Computed values

Crystal & Symmetry & System & experiment & Theory & Remark & Result \\
\hline
Y$_{6}$Rh$_{5}$Cu & Cmmm, orthorhombic & (0 1 0) surface, 7.2 Å film & - & HISS & - & computed band gap 0.0 eV \\
TlCuHfS3 & Cmcm & P substituting for S (3-fold site), 1 in 18 & - & HSE06 & - & computed widest gap near the Fermi level 1.554 eV; computed gap between filled and empty levels 0.000 eV \\
LaScO$_{3}$ & P$\bar{6}$m2, hexagonal & - & - & MACE-MPA-0 (machine-learned potential) & - & lowest optical phonon at the zone centre (negative if imaginary) 128.2 cm⁻¹ \\
Ba$_{2}$Sc$_{2}$O$_{5}$ & P4/mmm, tetragonal & Ti substituting for Sc, 1 in 8 & - & HSE06 & - & computed widest gap near the Fermi level 2.330 eV; computed gap between filled and empty levels 0.000 eV \\
Rb$_{2}$LiCrBr$_{6}$ & P$\bar{3}$m1, trigonal & (10$\bar{1}$0) surface, 6.3 Å film & - & PBEsol+SOC & doubtful: it includes the strain energy of another functional's geometry & surface energy 0.1 J/m2 \\
ordered In$_{0.75}$Ga$_{0.25}$Te$_{0.75}$Se$_{0.125}$S$_{0.125}$ & P1, triclinic & - & - & r²SCAN & - & density of states within about 0.4 eV of the Fermi level 0.375 states/eV per atom \\
ordered Sn$_{0.5}$Ge$_{1.5}$C & P3m1, trigonal & neutral C-site vacancy (next to 1 Ge and 3 Sn), 24-atom cell, from the pure elements & - & PET-OMAD-S (machine-learned potential) & - & defect formation energy -0.6 eV \\
Zr$_{3}$MoN$_{6}$ & Cmc2$_{1}$, orthorhombic & - & - & HSE06 & - & energy of formation -1.3 eV/atom \\
NbMoW$_{2}$ & Imm2, orthorhombic & - & - & r²SCAN & - & mean distance from W to its 8 nearest neighbours 2.763 Å \\
rutile SnO$_{2}$ & - & (1 0 1) surface, 10.7 Å film & bulk SnO2 (tetragonal, P42/mnm): band gap 3.6 eV & HSEsol & - & computed band gap 2.2 eV \\
Sc$_{6}$RuP$_{2}$ & P31m, trigonal & neutral Ru on the P site, 27-atom cell, from the pure elements & - & BEEF-vdW & doubtful: it includes the strain energy of another functional's geometry & defect formation energy 2.1 eV \\
TaPt$_{8}$ & I4/mmm, tetragonal & (1 1 0) surface, 5.9 Å film & - & r²SCAN & - & surface energy 1.9 J/m2 \\
Ta$_{3}$Mo$_{2}$ & I4/mmm, tetragonal & (1 1 0) surface, 9.1 Å film & - & PET-MAD-S 1.6 (machine-learned potential) & - & surface energy 2.9 J/m2 \\
Mn$_{3}$C$_{2}$ & R$\bar{3}$c, rhombohedral & - & - & LDA & - & density of states within about 0.2 eV of the Fermi level 0.740 states/eV per atom; spin polarisation near the Fermi level -6.12 %; largest spin moment on one atom 1.776 μB \\
BaH$_{2}$Ni$_{3}$V$_{2}$O$_{10}$ & R$\bar{3}$m, rhombohedral & Fe substituting for Ni, 1 in 6 & - & HISS & not the ground state & computed widest gap near the Fermi level 3.592 eV; computed gap between filled and empty levels 3.592 eV; net spin moment of the cell 14 μB; largest spin moment on one atom 3.514 μB \\
GaAl5As5Sb & P3m1 & neutral Al-on-Ga antisite, 48-atom cell, from the pure elements & - & MACE-MPA-0 (machine-learned potential) & - & defect formation energy -0.2 eV \\